Computed values

Formula & Functional & d(C_ads–Rh_surf), shortest [Å] & r$_{max}$(C–C), adsorbate-internal bonds [Å] \\
\hline
CH$_{3}$CH$_{2}$CH$_{2}$CH/Rh(211) adsorption system & rev-vdW-DF2 & 2.03 & 1.54 \\